formula, space group, functional, E_f [eV/atom]
YPd2In, No. 194, r2SCAN meta-GGA, -0.88
Ge2IrTe2Se2, C2/m, r2SCAN+rVV10, -0.24
Rh2Cm2O7, No. 227, r2SCAN meta-GGA, -2.15
YRhPt, Imma, r2SCAN meta-GGA, -0.99
GdHoO2Se, No. 156, r2SCAN meta-GGA, -3.40
ZnInSn2, P4/mmm, r2SCAN meta-GGA, 0.18
Y4SiN3, P63/mmc, r2SCAN meta-GGA, -1.58
Sc6GaSb2, P-62m, r2SCAN meta-GGA, -0.78